Computed values

- low-density non-crystalline InGaZnO4 (mass density 5.53 g/cm³), O atom (bonded to 2 Ga and 1 Zn; 3.79 Å from the defect) at an O vacancy (charge +2; the missing O was bonded to 1 In, 1 Ga and 1 Zn; nearest metals Zn at 2.4 Å, In at 2.5 Å, Ga at 2.7 Å, Zn at 3.0 Å and In at 3.2 Å): r2SCAN (remark: such values missed their lab check; a learned potential made the glass) quadrupole coupling C_Q of ¹⁷O 5.44 MHz, field-gradient asymmetry η 0.56